{"formula": "amorphous Si3N4 surface bearing 4.3 F nm⁻² and 4.3 NH nm⁻²", "case": "Cl atom (bonded to Al; accepting an H bond from N) of intact adsorbed AlMe2Cl, coverage 0.86 × 10¹⁴ cm⁻²", "xc": "HSE06 ΔSCF on r²SCAN+rVV10 geometries", "remark": "not checked against measurements; one small patch, and a learned potential made the glass; the surface is metastable, as it has a lower form", "Cl 2p3/2 chemical shift referenced to Cl bonded to Al in gas-phase DMAC (dimethylaluminum chloride) [eV]": -2.08}